ωB97M-V/SMD//B3LYP-D4 with 12 explicit outer waters and a learned potential's vibrations gives the aqueous conversion of [CoCl6]³⁻ (octahedral, singlet) to [CoCl6]³⁻ (octahedral, quintet) (remark: not checked against measurements; unsure by about 10 kJ/mol; a closed shell was kept, though an open one is lower; a species often fell apart among outer waters) a standard Gibbs energy change at 25 °C of 44.0 kJ/mol.
LC-ωPBE-D3(BJ)/SMD//B3LYP-D4 with no outer waters predicts that the aqueous conversion of [Cu(C3H6NO2)(H2O)] (T-shaped, singlet, ligand bound by 1 amine N and 1 carboxyl O) to [Cu(C3H6NO2)(H2O)3] (tetrahedral, singlet, ligand bound by 1 amine N) (balanced by liquid water; ligand, in any protonation state: β-alaninate) (remark: not checked against measurements) has a standard Gibbs energy change at 25 °C of 26.4 kJ/mol.
PBE0-D3(BJ)/SMD//B3LYP-D4 with no outer waters gives the aqueous conversion of [Fe(C2H3O2)(H2O)5]²⁺ (octahedral, sextet, ligand bound by 1 carboxyl O) to [Fe(C2H4O2)(OH)(H2O)4]²⁺ (octahedral, sextet, ligand bound by 1 carboxyl O, protonated at carboxyl O) (balanced by liquid water; ligand, in any protonation state: acetate) (remark: not checked against measurements) a standard Gibbs energy change at 25 °C of 1.0 kJ/mol.
r²SCAN-D4/SMD//B3LYP-D4 with no outer waters gives the aqueous conversion of [Pb(NH3)2(OH)(H2O)]⁺ (distorted seesaw, singlet) to [Pb(NH3)2(OH)]⁺ (trigonal pyramidal, singlet) (water gained or lost referenced to the liquid) (remark: not checked against measurements) a standard Gibbs energy change at 25 °C of -3.6 kJ/mol.